Simulation summary

We ran r2SCAN on diffusion of the pair of substitutional Cl and a vacancy on Ti sites along the (131) twin boundary in C54 TiSi2 (a, b, c in order of increasing length) (remark: not checked against measurements; may depend on the cell's width; the defect's lowest form includes an antisite, and might come apart) and found that its E$_{seg}$ relative to the same defect in bulk TiSi$_{2}$ (negative = bound) is -2.00 eV.
When diffusion of the interstitial N along the coincidence interface of C54 TiSi2(001) with bcc Ta(110) (matched at 6:15 surface cells, rotated by 10.7°, Ta strained by 1.6% and 0.2%, with a the shortest axis and c the longest) is calculated with r2SCAN (remark: this method missed its lab check; an idealized interface; the defect probably lies lower away from the interface), the E$_{seg}$ relative to the same defect in bulk TiSi$_{2}$ (negative = bound) is -3.32 eV.